First-principles data

With transition-state theory on RPBE with PBEsol's prefactor, we obtain for a single Co adatom on Ru(0001) with Zn in a quarter of its top layer (remark: not checked against measurements; the added element's arrangement is assumed) a rate per path of hopping in the easiest direction (25 °C) of 0.069 s⁻¹, a rate per path of hopping in the easiest direction (100 °C) of 40 s⁻¹, a rate per path of hopping in the easiest direction (250 °C) of 56000 s⁻¹ and a rate per path of hopping in the easiest direction (400 °C) of 3.1e+06 s⁻¹.
With r2SCAN on an unrelaxed geometry taken from a crystal, we obtain for gaseous V(C8H7F3NO2)3 (C8H7F3NO2 has SMILES Cc1nc(C=C([O-])C(F)(F)F)oc1C) (from the P21/c structure with 4 formula units per primitive unit cell) an energy of the S = 0 state relative to the S = 1 state of 142 kJ/mol.
Calculations on a C atom (in C9H23HfN3; bonded to 2 H, N and C; one of 2 alike) of the adsorbed product of the step O-Hf(NEtMe)3* + O → O-Hf(NEtMe)2(NMeCHMe)* + OH (earlier: Hf(NEtMe)4 binds at O-H and loses NEtMe as HNEtMe) on (-111)-oriented monoclinic HfO$_{2}$ after surface hydroxylation (2.3 × 10¹⁴ terminal and 2.3 × 10¹⁴ bridging OH groups/cm²) (coverage = 0.76/nm2) with r2SCAN ΔSCF on r2SCAN+rVV10 geometries (remark: its lab check passed, but had no case like this; the product may have lower forms) yield a core-level C 1s binding energy (from the vacuum level of the adsorbate-free surface, calibrated to one measured line) of 290.37 eV.
With r2SCAN, we obtain for the (10-10) surface of SiO2 [P3121] (α-quartz structure, 17.0 Å slab, relaxed in the 1×1 cell, a corrugated cut whose sides interlock by 1.15 Å, with O outermost on both sides, on one of the slab's two faces, for the Si atom 0.77 Å below the outermost atom) (remark: the slab may have begun to change phase, so it may depend on the thickness; may depend on the slab's thickness) an outward displacement from the bulk site of 0.91 Å, a lateral displacement from the bulk site of 1.04 Å, a Bader charge of 3.08 e and a shortest Si-O distance of 1.512 Å.
With r2SCAN, we obtain for an O atom (bonded to 2 Ga and 2 Zn at 1.91 to 2.19 Å) in amorphous In-Ga-Zn oxide (In:Ga:Zn = 1:3:6) (defect-free, quenched sample 5) (remark: such values missed their lab check; a learned potential made the glass) a quadrupole coupling C_Q of ¹⁷O of 3.64 MHz and a field-gradient asymmetry η of 0.52.
With PBEsol ΔSCF on r2SCAN+rVV10 geometries, we obtain for a C atom (in C4H10NSi; bonded to 2 H, N and C; one of 2 alike) of reacted SiH3(NEt2) (split into C4H10NSi (on Rh) and 3 × H (on Rh)) on bare Rh(111) (coverage 1.01 per nm²) (remark: not checked against measurements; other products may be lower; the hole is probably overscreened in this small cell) a core-level C 1s binding-energy shift (relative to C bonded to 2 H, N and C in gaseous SiH3(NEt2), after adding the adsorbate-free surface's work function) of -0.54 eV.
Calculations on polar Pca2₁ orthorhombic ZrO$_{2}$ (0% biaxially strained (101) film, homogeneous polarization reversal by polar/spacer layer interchange) with r2SCAN (remark: not checked against measurements; another path to the same state is lower) yield a switching barrier of 57.3 meV per formula unit.
With r2SCAN ΔSCF on r2SCAN+rVV10 geometries, we obtain for an O atom (bonded to C, and to Ga of the surface; accepting an H bond from O) of intact adsorbed hexafluoroacetylacetone (enol) on β-Ga$_{2}$O$_{3}$ (010) surface without adsorbates (coverage = 0.73/nm2) (remark: not checked against measurements; the surface is metastable, as it has a lower form; at best metastable, as a reacted form is lower; a bond of the surface opens) a core-level O 1s binding-energy shift (relative to O bonded to C in gaseous Hhfac) of -0.56 eV, an initial-state part of the O 1s shift (relative to O bonded to C in gaseous Hhfac) of 0.58 eV and a final-state (screening) part of the O 1s shift (relative to O bonded to C in gaseous Hhfac) of -1.14 eV.
With r2SCAN, we obtain for an O atom (bonded to 1 In and 2 Ga at 1.88 to 2.06 Å) in amorphous In-Ga oxide (In:Ga = 1:5) (defect-free, quenched sample 7) (remark: such values missed their lab check; a learned potential made the glass) a quadrupole coupling C_Q of ¹⁷O of 6.38 MHz and a field-gradient asymmetry η of 0.10.
With r2SCAN, we obtain for an O atom (neighbours Ga at 1.85 Å (which has 4 O), In at 2.17 Å (6 O), Ga at 2.21 Å (5 O), In at 2.28 Å (6 O); 3.78 Å from the defect) at an O vacancy holding one H (charge +1; as H on metal; the missing O was bonded to 3 Ga; nearest metals Ga at 1.9 Å, Ga at 2.3 Å, Ga at 2.7 Å, Ga at 2.9 Å and Ga at 2.9 Å) in amorphous In-Ga oxide (In:Ga = 1:2) (remark: such values missed their lab check; a learned potential made the glass; the sign means little, as η is near 1) a quadrupole coupling C_Q of ¹⁷O of -2.15 MHz and a field-gradient asymmetry η of 0.85.
Calculations on one impact of a neutral 25 eV Ar atom on bare amorphous InGaZnO$_{4}$ (incident along the normal, aimed at a point 0.1 Å from the middle of the widest gap between the top atoms, trajectory axis 1.13 Å from O sitting 1.8 Å below the top and 1.83 Å from Zn sitting 2.4 Å below the top, slab temperature 0 K) with r2SCAN (remark: not checked against measurements; one trajectory, not a mean; a learned potential made the glass) yield a lasting energy change (of the relaxed slab and whatever left it, at rest, over the untouched slab and the free projectile) of 2.18 eV.
Calculations on a Zn atom (bonded to 4 O; 3.58 Å from the defect) at interstitial H (charge -1; as a hydroxyl; nearest metals Zn at 2.5 Å, Zn at 2.5 Å, Zn at 2.8 Å, Zn at 2.9 Å and Ga at 3.0 Å) in amorphous GaZnO_x (Ga/Zn = 1/5) with r2SCAN (remark: not checked against measurements; a learned potential made the glass; metals trap two of the electrons, and in HSE06 such forms are almost never as stable as charge +1; includes a lasting rearrangement of the glass; without the cell's charged background, about 0.2 eV higher per unit of positive charge; with the core hole its sign may differ) yield an initial-state Zn 1s binding-energy shift (relative to its element's mean in the defect-free film) of -0.05 eV and an initial-state Zn 1s binding-energy shift (relative to the same atom without the defect) of 0.10 eV.
Calculations on a complex of a substitutional Hf impurity at the Al site and a substitutional Li impurity at the Al site in wurtzite aluminum nitride [#186] (charge +1, spin 1, about Cs symmetry, nucleus: N with 3 Al at 1.89 to 1.91 Å and 1 Li at 2.14 Å, with the most spin, mean of 2 alike) with HSE06 yield a principal ¹⁴N hyperfine value (smallest in size) of -7.86 MHz, a principal ¹⁴N hyperfine value (middle in size) of -8.08 MHz, a principal ¹⁴N hyperfine value (largest in size) of 45.4 MHz and a core-polarization part of the isotropic ¹⁴N hyperfine coupling of -17.6 MHz.
With rev-vdW-DF2, we obtain for the band of the C-H stretch of CH bonded to two C and two Mo (4 modes per cell) at the reacting site before the step C5H5* → C5H4* + H* (earlier: Cp is adsorbed alone) on bare molybdenum (110) substrate (supercell cross-section 1.1 nm²) (remark: not checked against measurements) an infrared intensity (per cell, field normal to the surface) of 1.0 km/mol.
Calculations on an ordered alloy with iridium at a site fraction x = 1/8 on the titanium sublattice of titanium nitride [#225] (neutral Ti7IrN8 cell of symmetry Fm-3m, in tension along [100], other stresses relaxed) with r2SCAN yield a strain energy (at 1% tensile strain) of 1.0 meV/atom, a strain energy (at 1.75% tensile strain) of 2.8 meV/atom, a strain energy (at 2.5% tensile strain) of 4.7 meV/atom, a strain energy (at 5% tensile strain) of 13.0 meV/atom, a strain energy (at 7.5% tensile strain) of 24.0 meV/atom and a strain energy (at 10% tensile strain) of 39.0 meV/atom.
Calculations on an ordered monolayer of the carboxylic acid C11H5F17O2 (R-COOH → RCOO* + ½ H2, R = 1H,1H,2H,2H-perfluorodecyl) on adsorbate-free Ir(111) surface with rev-vdW-DF2 (remark: this kind of calculation missed its lab check) yield a packing density with the lowest energy per molecule (out of 2.24, 2.62 and 3.14) of 3.14 molecules/nm².